{"compound": "Sb2 Te3", "system": "two-dimensional (2D) nanosheet, uniaxial strain of +4% in the sheet plane, transverse to the shortest primitive vector", "method": "LDA", "valence band maximum below the vacuum level [eV]": 5.02}